Simulation summary

Crystal & System & Functional & Remark & Free-surface segregation energy from an interstitial site in bulk MoSi2 (negative if bound) (solute on the MoSi2 fracture surface) [eV] \\
\hline
interstitial F at the coincidence interface of tetragonal MoSi2(110) with N-terminated wurtzite AlN(000-1) & 1 solute per 0.71 nm², 4:9 surface unit cell match, twist angle 0.1°, AlN strain -2.8% and -3.1% & DFT (r2SCAN) & not checked against measurements; an idealized interface, with no sites tried inside the AlN; a lower, rearranged form isn't counted; a lower, rearranged form on a fracture surface isn't counted; the conductor would break within itself first; the fracture surfaces are metastable & -6.63 \\